Compound, Symmetry, System, Functional, Remark, Result, measured
Zr2SC MAX phase, P6_3/mmc, -, DFT-PBE, -, density of electronic states g(E) within roughly 0.2 eV on either side of the Fermi level 0.195 states/eV per atom, -
SnZnCu2S4, P4mm, -, DFT (LDA), "doubtful: the k-mesh, or the interpolation on it, may be too coarse", density of electronic states g(E) within roughly 0.2 eV on either side of the Fermi level 0.346 states/eV per atom, -
NbTaC2, P-6m2, (0001)-plane biaxial strain: -0.8%, DFT (LDA), -, density of electronic states g(E) within roughly 0.2 eV on either side of the Fermi level 0.768 states/eV per atom; mean Fermi velocity ⟨v_F⟩ 3.583 10⁵ m/s; strain energy E_s 3.056 meV per atom; half-trace of the in-plane stress tensor (compression negative) -5.403 GPa, -
VTe2, -, "two-dimensional (2D) nanosheet, constrained to the TaTe2 lattice", DFT-PBE, doubtful, density of electronic states g(E) within roughly 0.2 eV on either side of the Fermi level 0.664 states/eV per atom; spin polarization ratio near the Fermi energy 63.17 %, -
hexagonal close-packed La, -, "biaxially strained by +1.6% in the (0001) plane, cell otherwise fixed", DFT-r2SCAN, -, density of electronic states g(E) within roughly 0.2 eV on either side of the Fermi level 1.957 states/eV per atom; mean Fermi velocity ⟨v_F⟩ 3.448 10⁵ m/s; strain energy E_s 3.860 meV per atom; half-trace of the in-plane stress tensor (compression negative) 0.909 GPa, -
SbVSe4, P-6m2, -, PBE+D3(BJ), -, density of electronic states g(E) within roughly 0.2 eV on either side of the Fermi level 0.430 states/eV per atom; spin polarization ratio near the Fermi energy -23.57 %; largest local spin magnetic moment μ_spin 0.965 μ_B, -
B8 AlP, -, (0001)-plane biaxial strain: +0.5%, DFT-PBE, -, density of electronic states g(E) within roughly 0.2 eV on either side of the Fermi level 0.157 states/eV per atom; mean Fermi velocity ⟨v_F⟩ 6.011 10⁵ m/s; strain energy E_s 0.632 meV per atom; half-trace of the in-plane stress tensor (compression negative) 0.978 GPa, -
WVO5, I4mm, pressure: 5 GPa, DFT-PBE, -, density of electronic states g(E) within roughly 0.2 eV on either side of the Fermi level 0.305 states/eV per atom, -
CdCO, I2_12_12_1, -, DFT-PBEsol, doubtful, density of electronic states g(E) within roughly 0.2 eV on either side of the Fermi level 0.067 states/eV per atom, -
fcc Ca, Fm-3m, -, RPBE, -, density of electronic states g(E) within roughly 0.2 eV on either side of the Fermi level 1.194 states/eV per atom; mean Fermi velocity ⟨v_F⟩ 4.563 10⁵ m/s; modulus of rigidity (Hill average) 8.91 GPa; modulus of elasticity (Hill average) 23.70 GPa; single-crystal elastic constant C11 26.73 GPa; single-crystal elastic constant C12 21.61 GPa, "shear modulus = 7.36 GPa (fcc, 298 K, annealed), Young's modulus = 19.61 GPa (sublimed calcium, Martens mirror extensometer), C11 = 28 GPa, C12 = 16 GPa (single crystal)"
Se, Pmma, -, r2SCAN+D3(BJ), -, density of electronic states g(E) within roughly 0.2 eV on either side of the Fermi level 0.431 states/eV per atom; mean Fermi velocity ⟨v_F⟩ 10.64 10⁵ m/s, -
W2HfN3, P-3m1, -, DFT-r2SCAN, -, density of electronic states g(E) within roughly 0.2 eV on either side of the Fermi level 0.393 states/eV per atom, -